Calculated properties

| crystal | space group | case | theory | remark | result |
|---|---|---|---|---|---|
| CaSnB | P-6m2 | - | r²SCAN | - | real permittivity ε′ at 633 nm 5.4; imaginary permittivity ε″ at 633 nm 5.0 |
| PtAgZn2 | Fm-3m | - | r²SCAN | - | Pt 5d orbital occupancy per atom 9.4; band center ε_5d − E_F of occupied Pt states -3.35 eV; Ag 4d orbital occupancy per atom 9.9; band center ε_4d − E_F of occupied Ag states -5.45 eV; Zn 3d orbital occupancy per atom 10; band center ε_3d − E_F of occupied Zn states -7.67 eV |
| Ba6TlSb2I3 | C2/m | 121Sb nuclear gamma resonance (NGR) spectrum | r2SCAN+rVV10 | - | δ_IS (Sb, rel. to InSb) 1.11 mm/s; Sb Mössbauer quadrupole coupling constant e²qQ -1.88 mm/s; EFG tensor eigenvalue V_zz for Sb 4.28 ×10²¹ V/m²; antimony electric field gradient (EFG) asymmetry parameter 0.51 |
| PbSn2GeBr8 | P2/m | - | r2SCAN+rVV10 shifted to the HSE06 gap | - | theoretical onset–gap separation (E_onset − E_gap) 0.43 eV; optical absorption edge at 10 μm⁻¹ (direct transitions only) 2.88 eV; 589 nm absorption coefficient due to k-conserving transitions 0.00 per μm; ideal solar cell efficiency for a 0.5 μm thick absorber with direct absorption only 9.5 % |
| AgPtBr2F4 | C2/m | - | r²SCAN | - | λ at the reflectance dip 480 nm; dip reflectance 15 % |
| CaIr2Si2 | P4/nmm | 193Ir nuclear gamma resonance (NGR) spectrum | r²SCAN | - | ⟨δ⟩ relative to Ir metal 0.80 mm/s |
| C18H18N8NiO2 | P-1 | - | r2SCAN+rVV10 | - | Bader volume averaged over Ni sites 8.8 Å3; Bader volume averaged over C sites 9.0 Å3; Bader volume averaged over O sites 13.2 Å3; Bader volume averaged over N sites 17.7 Å3; Bader volume averaged over H sites 5.9 Å3 |
| Ti2FeRh9 | P4/mmm | - | r²SCAN | metallic, and in good metals electrons carry most of the heat | ratio of bulk to shear moduli (K/G) 1.84; P-wave velocity V_P 6.31 km/s; shear sound velocity 3.54 km/s; mean sound velocity v_m 3.94 km/s; Debye temperature θ_D 489 K; amorphous limit of the lattice thermal conductivity 1.3 W m⁻¹ K⁻¹ |